DFT results

RPBE-D3(0) on r2SCAN+rVV10 geometries predicts that one Ne atom on free-standing graphene with a trivacancy (remark: r2SCAN+rVV10 missed its lab check on the few such cases measured; assumes that the spin changes freely; partly strain, at r2SCAN+rVV10's lattice constant) has a penetration barrier relative to the physisorption minimum of 3.22 eV.

RPBE-D3(0) on r2SCAN+rVV10 geometries predicts that isolated HCl molecule on an unsupported h-BN monolayer containing a 13-atom pore (three rings around one B) with one H on each of the 9 rim atoms (remark: r2SCAN+rVV10 missed its lab check on the few such cases measured; partly strain, at r2SCAN+rVV10's lattice constant) has a penetration barrier relative to the physisorption minimum of 0.034 eV.

r2SCAN+rVV10 gives one H2 molecule on a freestanding defect-free 1H-WS2 single layer (remark: r2SCAN+rVV10 missed its lab check on the few such cases measured; assumes that the spin changes freely; the gas bonds to the opening on its way, and may stay there; the molecule splits and forms again on the way) a penetration barrier relative to the physisorption minimum of 5.33 eV.